Simulation summary

The F_O-V_O complex in α-alumina (q = 0, S = 1/2, approximately C1 symmetry) was studied in PBEsol on HSE06 geometries, where its total net spin on aluminum atoms equals 0.67 electrons, its total net spin on fluorine atoms equals 0.09 electrons and its total net spin on oxygen atoms equals 0.24 electrons.

Within DD-PBE0 on HSE06 geometries, As on Al's site in wurtzite AlN in P63mc (charge -3, spin 1/2, about C1 symmetry) (remark: this charge is never the stable one) is found to have a total net spin on aluminum atoms of 0.16 electrons, a total net spin on arsenic atoms of 0.46 electrons and a total net spin on nitrogen atoms of 0.38 electrons.